Calculated properties

[r2SCAN+rVV10 shifted to the HSE06 gap] triclinic LiC5H3O2N4·2H2O (P1): n (λ = 589 nm, E at 44° to a) = 1.46, RI at 589 nm (22° from the c axis) = 1.88, refractive index n at 36° from [010] (λ = 589 nm) = 1.94
[r2SCAN shifted to the HSE06 gap + spin-orbit coupling] orthorhombic Tl3Ca2Cl7 (Cmmm): n (E ∥ a, λ = 589 nm) = 1.93, refractive index n_b at 589 nm = 1.94, c-axis refractive index at 589 nm = 1.97
[r2SCAN shifted to the HSE06 gap] monoclinic Sr3La(CN2)2F5 (Cm): n (λ = 589 nm, E at 10° to a) = 1.65, RI at 589 nm (40° from the c axis) = 1.75, refractive index n_b at 589 nm = 1.91
[r2SCAN+rVV10 shifted to the HSE06 gap] monoclinic Rb3Ac2PuTe6 (C2/m): refractive index n for 589 nm light polarised normal to (001) = 2.26, refractive index n_b at 589 nm = 2.44, n (E ∥ a, λ = 589 nm) = 2.44
[r2SCAN+rVV10 shifted to the HSE06 gap] trigonal SbTeAt (P3m1): n_o(589 nm) = 5.30, c-axis refractive index at 589 nm = 5.05
[r2SCAN+rVV10 shifted to the HSE06 gap] monoclinic K3LaNp2Te6 (C2/m): index of refraction at 589 nm almost perpendicular to the ab-plane = 2.52, n (λ = 589 nm, E at 7° to a) = 3.02, refractive index n_b at 589 nm = 3.36
[r2SCAN+rVV10 shifted to the HSE06 gap] C14H14O3S (P-1): refractive index n at 26° from [010] (λ = 589 nm) = 1.61, RI at 589 nm (26° from the c axis) = 1.83, n (λ = 589 nm, E at 38° to a) = 2.22
[r2SCAN+rVV10 shifted to the HSE06 gap] rhombohedral Rb4Y3ScS8 (R-3m): n_o(589 nm) = 2.31, c-axis refractive index at 589 nm = 2.20
[r2SCAN shifted to the HSE06 gap] monoclinic CmO(OH) (P2_1/m): refractive index n for 589 nm light polarised normal to (001) = 1.96, n (E ∥ a, λ = 589 nm) = 2.01, refractive index n_b at 589 nm = 2.02
[r2SCAN shifted to the HSE06 gap] rhombohedral MgIn2HfO6 (R3): n_o(589 nm) = 2.01, c-axis refractive index at 589 nm = 1.96
[r2SCAN+U shifted to the HSE06 gap] triclinic MgNb4VO12 (P1): RI at 589 nm (15° from the c axis) = 2.52, n (λ = 589 nm, E at 23° to a) = 2.53, refractive index n at 20° from [010] (λ = 589 nm) = 2.66
[r2SCAN+rVV10 shifted to the HSE06 gap] monoclinic C24H26Cl14N4Si (C2/m): RI at 589 nm (40° from the c axis) = 1.69, refractive index n_b at 589 nm = 1.72, n (λ = 589 nm, E at 29° to a) = 1.82